DFT results

An O atom (bonded to 1 In and 3 Zn at 1.92 to 2.36 Å) in non-crystalline InGaZnO4 formed by cooling at 3 kelvin per picosecond (undefected host, quenched structure no. 1) was studied in LAK on r²SCAN geometries (remark: such values missed their lab check; a learned potential made the glass), where its quadrupole coupling C_Q of ¹⁷O equals -2.27 MHz.